When Ga₆NP₅ (Pmm2) is calculated with v2-sregTM, the hole mass (harmonic mean over directions) is 0.331 m_e.